Computed values

Task: estimate the r2SCAN+U+rVV10 result for the (001) facet of monoclinic chromium(II) bromide (CrBr2) [C2/m, #12] (Br termination above Cr).
Answer: local moment on the chromium atoms nearest the surface 3.57 μ_B

Q: What does r2SCAN+U give for the orthorhombic MgMo2O5 (100) surface [Cmcm, #63] (MgMo2O5 termination above MgMo2O5)?
A: The local moment on the molybdenum atoms nearest the surface is 0.98 μ_B.

Q: What does r2SCAN give for the full-Heusler Co2ZrSn (110) surface (Co2ZrSn termination above Co2ZrSn)?
A: The local moment on the cobalt atoms nearest the surface is 1.40 μ_B.

Task: estimate the r2SCAN+U result for the tetragonal Sr2MnMoO6 (100) surface [I4/m, #87] (half a layer of O termination above half a layer of O and Sr2MnMoO2).
Answer: local moment on the manganese atoms nearest the surface 3.87 μ_B and local moment on the molybdenum atoms nearest the surface 0.02 μ_B

Task: estimate the r2SCAN+U result for the monoclinic BaMo2O2(P2O7)2 (10-2) surface [P21/c, #14] (O (out of 3 O) termination above 2 O (out of 3 O) and P).
Answer: local moment on the molybdenum atoms nearest the surface 0.41 μ_B

Task: estimate the r2SCAN+U result for the (110) facet of cubic nickel orthotitanate (Ni2TiO4) [Fd-3m, #227] (half a layer of NiO2 termination above NiTiO2).
Answer: local moment on the nickel atoms nearest the surface 1.62 μ_B

Q: What does r2SCAN+U give for the monoclinic Ga2CrMoO6 (110) surface [C2/c, #15] (O termination above Cr)?
A: The local moment on the chromium atoms nearest the surface is 2.19 μ_B and the local moment on the molybdenum atoms nearest the surface is 1.66 μ_B.

Q: What does r2SCAN give for the cubic FeCo (111) surface [Fd-3m, #227] (Fe termination above Co)?
A: The local moment on the iron atoms nearest the surface is 3.12 μ_B and the local moment on the cobalt atoms nearest the surface is 1.95 μ_B.

Task: estimate the r2SCAN result for the (101) surface of FeNi4 [I4/m] (ending in half a plane of Fe over Ni).
Answer: local moment on the iron atoms nearest the surface 3.22 μ_B and local moment on the nickel atoms nearest the surface 0.90 μ_B

Q: What does r2SCAN+U+rVV10 give for the (11-1) facet of monoclinic nickel perrhenate (NiRe2O8) [C2/m, #12] (O termination above O and O)?
A: The local moment on the nickel atoms nearest the surface is 1.69 μ_B.

Q: What does r2SCAN give for the hexagonal ScMn6Ge6 (10-11) surface [P6/mmm, #191] (2 Ge termination above 3 Mn)?
A: The local moment on the manganese atoms nearest the surface is 3.56 μ_B.

Task: estimate the r2SCAN result for the cubic Co21Ge2B6 (100) surface [Fm-3m, #225] (half a layer of Ge termination above B).
Answer: local moment on the cobalt atoms nearest the surface 1.93 μ_B

Task: estimate the r2SCAN result for the L12 Ni3In (111) surface (Ni3In termination above Ni3In).
Answer: local moment on the nickel atoms nearest the surface 0.49 μ_B

Task: estimate the r2SCAN result for the (111) surface of Co2MnGe [Fm-3m] (ending in half a plane of Mn over Co).
Answer: local moment on the manganese atoms nearest the surface 3.82 μ_B and local moment on the cobalt atoms nearest the surface 1.47 μ_B

Task: estimate the r2SCAN result for the (100) surface of TiCoPtZn [F-43m] (ending in half a plane of TiZn over CoPt).
Answer: local moment on the cobalt atoms nearest the surface 1.76 μ_B

Q: What does r2SCAN give for the (100) facet of cubic iron ditelluride (FeTe2) [Pa-3, #205] (Te termination above Fe)?
A: The local moment on the iron atoms nearest the surface is 3.18 μ_B.

Q: What does r2SCAN give for the (001) surface of MnFeCuGe2 [Pmma] (ending in half a plane of Cu over Fe)?
A: The local moment on the iron atoms nearest the surface is 2.71 μ_B and the local moment on the manganese atoms nearest the surface is 2.75 μ_B.

Task: estimate the r2SCAN result for the (10-11) surface of Ba3FeN3 [P63/m] (ending in Ba over Ba and N).
Answer: local moment on the iron atoms nearest the surface 1.47 μ_B

Q: What does r2SCAN give for the triclinic Ba2CaReO6 (100) surface [P-1, #2] (half a layer of Ca termination above BaO2)?
A: The local moment on the rhenium atoms nearest the surface is 0.35 μ_B.

Q: What does r2SCAN give for the tetragonal MgIr2O6 (100) surface [P42/mnm, #136] (3 O termination above MgIr2)?
A: The local moment on the iridium atoms nearest the surface is 0.55 μ_B.

Q: What does r2SCAN+U+rVV10 give for the (010) surface of KMo2O2Cl7 [C2/c] (ending in Cl (out of KCl3) over O2Cl2, 2 Mo, 2 Cl, KCl2 (out of KCl3) and KCl3)?
A: The local moment on the molybdenum atoms nearest the surface is 0.40 μ_B.

Task: estimate the r2SCAN result for the monoclinic Nb3VO8 (010) surface [Cm, #8] (Nb3VO8 termination above Nb3VO8).
Answer: local moment on the vanadium atoms nearest the surface 1.93 μ_B

Q: What does r2SCAN give for the tetragonal SrMnAsF (114) surface [P4/nmm, #129] (As termination above Sr)?
A: The local moment on the manganese atoms nearest the surface is 4.00 μ_B.

Task: estimate the r2SCAN result for the (11-1) surface of SrCeI4 [C2/c] (ending in half a plane of I over I).
Answer: local moment on the cerium atoms nearest the surface 1.56 μ_B

Q: What does r2SCAN+U give for the rhombohedral La2MgVO6 (11-20) surface [R-3, #148] (O termination above O and O)?
A: The local moment on the vanadium atoms nearest the surface is 0.73 μ_B.

Q: What does r2SCAN+U give for the trirutile cobalt tantalate (100) surface (3 O termination above CoTa2)?
A: The local moment on the cobalt atoms nearest the surface is 2.54 μ_B.

Q: What does r2SCAN give for the full-Heusler Co2MnGa (111) surface (half a layer of Mn termination above Co)?
A: The local moment on the manganese atoms nearest the surface is 3.81 μ_B and the local moment on the cobalt atoms nearest the surface is 1.62 μ_B.

Q: What does r2SCAN give for the O3-sodium titanium disulfide (0001) surface [R-3m, #166] (half a layer of Na termination above S)?
A: The local moment on the titanium atoms nearest the surface is 0.72 μ_B.

Task: estimate the r2SCAN+U result for the orthorhombic YMnAlO5 (101) surface [Pbam, #55] (half a layer of O termination above half a layer of Al, half a layer of Al, YO4, half a layer of O and 2 Mn).
Answer: local moment on the manganese atoms nearest the surface 2.48 μ_B

Task: estimate the r2SCAN result for the orthorhombic Sr2RhO3 (001) surface [Immm, #71] (O termination above Sr).
Answer: local moment on the rhodium atoms nearest the surface 0.46 μ_B

Q: What does r2SCAN give for the orthorhombic Gd2TiO5 (001) surface [Pnma, #62] (O termination above Gd)?
A: The local moment on the gadolinium atoms nearest the surface is 6.81 μ_B.

Q: What does r2SCAN give for the (201) facet of tetragonal molybdenum iron boride (Mo2FeB2) [P4/mbm, #127] (B termination above Mo)?
A: The local moment on the iron atoms nearest the surface is 2.64 μ_B.